DFT results

crystal & system & theory & remark & reaction energy from the separated reactants to the adsorbed products [eV] & E(separated products) − E(separated reactants) [eV] \\
\hline
amorphous SiO2 with 4.1×10¹⁴ OH/cm² & reaction O-H* + Mo(MeCp)(CO)2(NO) → O-Mo(CO)2(NO)* + MeCpH (Mo(MeCp)(CO)2(NO) = dicarbonyl(methylcyclopentadienyl)(nitrosyl)molybdenum) at a full inhibitor layer of bis(dimethylamino)dimethylsilane (bound by SiMe2(NMe2)2 + H* → SiC4H12N* + C2H7N; 2.1 per nm²), less one molecule per cell,, 1.45 nm² supercell & rev-vdW-DF2//r2SCAN+rVV10 & not checked against measurements; one patch of a glass that a learned potential made; the reference layer relaxed to a lower form; the slab has a lower form & 0.22 & 1.34 \\